We ran PBEsol on r2SCAN+rVV10 geometries on an interstitial O at the 180° domain wall on (010) in polar orthorhombic (Pca21) HfO2 (with the tetragonal pattern kept and the polar layers in register, charge -2, defect at (0, 0, 0.5) of the non-polar parent's cell, one defect per 53 Å² of wall, wall moving with oxygen staying in its cation tetrahedron) (remark: not checked against measurements) and found that its barrier for the same area of wall without the defect is 0.234 eV.
When V_O at the 180° domain wall parallel to (010) in the polar orthorhombic Pca2₁ phase of Hf₀.₅Zr₀.₅O₂ (with the tetragonal pattern reversed and the polar layers in register, which is locally Pbca, cations ordered in planes that alternate along c, charge +2, defect at (0.25, 0.25, 0.25) of the non-polar parent's cell, 4-fold O site, one defect per 53 Å² of wall, wall moving with oxygen crossing the cation plane) is calculated with LDA on r2SCAN+rVV10 geometries (remark: not checked against measurements), the barrier for the same area of wall without the defect is 0.766 eV.
When Mo substituting for Nb at a (112̄0)-oriented 180° domain wall in R3c LiNbO₃ (the Y wall, charge +1, defect at (0, 0, 0) of the non-polar parent's rhombohedral cell, one defect per 82 Å² of wall) is calculated with r2SCAN on r2SCAN+rVV10 geometries (remark: not checked against measurements), the barrier for the same area of wall without the defect is 0.214 eV.
We ran r2SCAN on r2SCAN+rVV10 geometries on substitutional Al on the Hf site with a paired O vacancy at the 180° domain boundary on the (010) plane in polar Pca2₁ HfO₂ (with the tetragonal pattern reversed and the polar layers in register, which is locally Pbca, charge +1, defect at (0, 0, 0) and (0.25, -0.25, -0.25) of the non-polar parent's cell, 3-fold O site, one defect per 53 Å² of wall, wall moving with oxygen crossing the cation plane) (remark: not checked against measurements) and found that its barrier for the same area of wall without the defect is 0.856 eV.
When a (213̄0) 180° domain wall decorated with a nitrogen vacancy in wurtzite AlN (an IDB* with a kink every 2½ cells, whose step moves those kinks, charge +1, one defect per 123 Å² of wall) is calculated with LDA on r2SCAN+rVV10 geometries (remark: not checked against measurements), the barrier for the same area of wall without the defect is 1.448 eV.
We ran HSE06 on r2SCAN+rVV10 geometries on La dopant on the Zr site at the 180° (100) domain wall in orthorhombic Pca2_1 ZrO₂ (with the tetragonal pattern reversed and the polar layers in register, charge -1, defect at (0, 0, 0) of the non-polar parent's cell, one defect per 51 Å² of wall, wall moving with oxygen crossing the cation plane) (remark: not checked against measurements) and found that its barrier for the same area of wall without the defect is 0.079 eV.
When substitutional La on the Hf site with a paired O vacancy at the 180° domain boundary on the (100) plane in polar Pca2₁ HfO₂ (with the tetragonal pattern kept and the polar layers in register, charge +1, defect at (0, 0, 0) and (0.25, -0.25, 0.25) of the non-polar parent's cell, 3-fold O site, one defect per 51 Å² of wall, wall moving with oxygen staying in its cation tetrahedron) is calculated with HSE06 on r2SCAN+rVV10 geometries (remark: not checked against measurements; depends on the cell's width), the barrier for the same area of wall without the defect is 0.337 eV.
We ran HSE06 on r2SCAN+rVV10 geometries on substitutional Y on the Hf site with a paired O vacancy at the 180° domain boundary on the (100) plane in polar Pca2₁ Hf₀.₅Zr₀.₅O₂ (with the tetragonal pattern reversed and the polar layers in register, cations ordered in planes that alternate along c, charge +1, defect at (0, 0, 0) and (-0.25, -0.25, 0.25) of the non-polar parent's cell, 3-fold O site, one defect per 51 Å² of wall, wall moving with oxygen crossing the cation plane) (remark: not checked against measurements) and found that its barrier for the same area of wall without the defect is 0.106 eV.